DFT results

crystal & system & theory & remark & result \\
\hline
adlayer of Cp on Al/Cu-terminated θ-CuAl2(101) & periodic surface cell of 1.41 square nanometres & rev-vdW-DF2 & not checked against measurements & mean reaction energy per adsorbate for forming the adlayer from CH$_4$(g) and H$_2$(g), at 0.7 nm⁻² 5.19 eV; mean reaction energy per adsorbate for forming the adlayer from CH$_4$(g) and H$_2$(g), at 1.4 nm⁻² 5.22 eV; mean reaction energy per adsorbate for forming the adlayer from CH$_4$(g) and H$_2$(g), at 2.1 nm⁻² 5.28 eV; mean reaction energy per adsorbate for forming the adlayer from CH$_4$(g) and H$_2$(g), at 2.8 nm⁻² 5.31 eV; mean reaction energy per adsorbate for forming the adlayer from CH$_4$(g) and H$_2$(g), at 3.6 nm⁻² 5.48 eV; mean reaction energy per adsorbate for forming the adlayer from CH$_4$(g) and H$_2$(g), at 4.3 nm⁻² 5.59 eV \\
atomic H adsorbed on the Al/Cu-terminated (001) surface of η2-CuAl (axis setting b < c < a) & periodic surface cell of 1.23 square nanometres & RPBE//rev-vdW-DF2 & not checked against measurements & mean reaction energy per adsorbate for forming the adlayer from H$_2$(g), at 0.8 nm⁻² -0.12 eV; mean reaction energy per adsorbate for forming the adlayer from H$_2$(g), at 4.1 nm⁻² 0.04 eV; mean reaction energy per adsorbate for forming the adlayer from H$_2$(g), at 6.5 nm⁻² 0.08 eV; mean reaction energy per adsorbate for forming the adlayer from H$_2$(g), at 8.1 nm⁻² 0.10 eV \\